crystal & space group & case & functional & remark & result \\
\hline
Cu$_{2}$GaLa$_{2}$ & Immm & (100) slab, 4.3 Å slab & hybrid DFT (HSE06) & doubtful: it includes the strain energy of another functional's geometry & surface energy σ 1.00 J/m2 \\
Si6Ge5S & P3m1 & far pair & DFT (PBEsol) & doubtful & pair binding energy (negative = bound) 0.207 eV \\